Calculated properties

PET-OMAD-S (machine-learned potential) gives Ga3Al2BAs6 (P3m1) (+1.6% biaxial strain in the (0001) plane, other dimensions held) (remark: without LO-TO splitting) a top optical phonon of 610 cm⁻¹.

BLYP gives HfAl₂ (P6/mmm) a lowest optical phonon at the zone centre (negative if imaginary) of 124.0 cm⁻¹.

r²SCAN gives SrClBr (R3̄m) (biaxially strained by +1% in the (112̄0) plane) a lattice constant c of 25.56 Å, a density of 3.561 g/cm³, a mean distance to the nearest neighbour of 3.036 Å, a shortest distance from Cl to its first shell of neighbours of 2.984 Å, a longest distance from Cl to its first shell of neighbours of 3.115 Å and a strain normal to the (11-20) plane of -1.051 %.

r²SCAN predicts that Hg4SSeTe2 (Amm2) has a lattice constant a of 4.475 Å, a lattice constant b of 8.970 Å, a lattice constant c of 12.57 Å, a density of 7.690 g/cm³, a mean distance to the nearest neighbour of 2.678 Å and a mean distance from Hg to its 4 nearest neighbours of 2.739 Å.

PET-OMat-S (machine-learned potential) predicts that Cs₂RuClBr₅ (I4mm) has a volume of 36.3 Å³ per atom.

r2SCAN+rVV10 predicts that TaRuAl (P6̄2m) has a volume of 15.4 Å³ per atom.

PET-OMAD-S (machine-learned potential) predicts that Cs₂CaTe₂ (Ibam) has a lowest optical phonon at the zone centre (negative if imaginary) of 30.33 cm⁻¹.

LDA predicts that Ce₂O₂S (P3̄m1) (in the Sm₂O₂S lattice) has a density of states within about 0.2 eV of the Fermi level of 2.291 states/eV per atom, a spin polarisation near the Fermi level of 53.30 % and a largest spin moment on one atom of 0.569 μB.